{"formula": "α-cristobalite SiO2(101) with 4.9 single silanols per nm²", "case": "reaction O-GaMe2* + AcOH → O-GaMe(OAc)* + CH4 (co-reactant's ligand exchange; following O-H* + GaMe3 → O-GaMe2* + CH4; the grafted Ga is bonded to one O and one OH of the surface), 1.63 nm² cell", "xc": "r2SCAN+rVV10", "H-C distance at the transition state (a bond that the reaction forms) [Å]": 1.40, "Ga-O distance at the transition state (a bond that the reaction forms) [Å]": 1.97, "O-H distance at the transition state (a bond that the reaction breaks) [Å]": 1.27, "Ga-C distance at the transition state (a bond that the reaction breaks) [Å]": 2.11, "lower bound on the transition state's imaginary frequency [cm-1]": 1103}